transition-state theory on rev-vdW-DF2//r2SCAN+rVV10 gives the reaction Si(nPr)Cl3 → Si(nPr)Cl2* + Cl* (Si(nPr)Cl3 = trichloro(propyl)silane) on amorphous HfO<sub>2</sub> with 6.7×10¹⁴ OH/cm² (at a gas pressure of 10 Pa, in a 1.19 nm² simulation cell) (remark: this method missed its lab check on sticking probabilities; a lower path may exist; includes a rearrangement of the surface; one patch of a glass that a learned potential made; other bonds change too; with estimated vibrations) a log10 of the rate constant from the adsorbed state in s⁻¹ at 250 °C of 8.8.